First-principles data

compound	space group	case	functional	intragrain lattice thermal conductivity along a for a grain size of 100 nm [W/mK]	intragrain lattice thermal conductivity along b for a grain size of 100 nm [W/mK]	c-axis κ<sub>ph</sub> within one 100 nm crystallite [W/mK]
Cr<sub>2</sub>S<sub>2</sub>IBr	Pmm2, no. 25	at T = 300 K	r2SCAN+rVV10	8.8	6.1	0.45
La<sub>4</sub>O<sub>4</sub>SeS<sub>2</sub>	Amm2, no. 38	at T = 300 K	DFT-r2SCAN	4.7	5.7	2.1
LaHBr<sub>2</sub>	P6<sub>3</sub>/mmc, no. 194	at T = 300 K	r2SCAN+rVV10	5.8	5.8	0.69
triclinic cobalt(II) metavanadate	-	at T = 600 K	r2SCAN+U	2.4	2.4	2.5
FeMnSi<sub>2</sub>O<sub>6</sub>	C2/c, no. 15	at T = 600 K	r2SCAN+U	1.8	1.7	3.8
barium indium bismuth oxide Ba<sub>2</sub>InBiO	P2<sub>1</sub>/m, no. 11	at T = 300 K	r2SCAN+rVV10	1.2	1.9	0.91
Sr2ZnZrS5	Cmc21	at 300 K	DFT-r2SCAN	2.0	0.64	0.69
lanthanum aluminum telluride LaAlTe<sub>3</sub>	C2/m, no. 12	at T = 600 K	r2SCAN+rVV10	0.61	0.74	0.72
silver nickel gallium fluoride AgNiGaF<sub>6</sub>	P-31c, no. 163	at T = 600 K	r2SCAN+U	1.4	1.4	0.62
BiSnSbO6	P-31c	at 600 K	DFT-r2SCAN	2.8	2.8	2.3
calcium cerium zirconium nitride Ca<sub>3</sub>Ce<sub>2</sub>ZrN<sub>6</sub>	C2/m, no. 12	at T = 300 K	DFT-r2SCAN	4.7	4.5	3.2
GaAl2CrS6	C2/c	at 600 K	DFT-r2SCAN	1.5	1.6	2.1
BaFe<sub>2</sub>Se<sub>4</sub>O<sub>12</sub>	P2/c, no. 13	at T = 300 K	r2SCAN+U	1.1	1.5	1.0
Ga2TaSbO8	Cmmm	at 300 K	DFT-r2SCAN	8.9	6.3	13
sodium silver fluoride Na<sub>2</sub>AgF<sub>4</sub>	P2<sub>1</sub>/c, no. 14	at T = 300 K	DFT-r2SCAN	2.5	1.6	2.1
barium platinum zirconium oxide Ba<sub>3</sub>Pt<sub>2</sub>ZrO<sub>9</sub>	P6<sub>3</sub>/mmc, no. 194	at T = 600 K	DFT-r2SCAN	1.6	1.6	1.9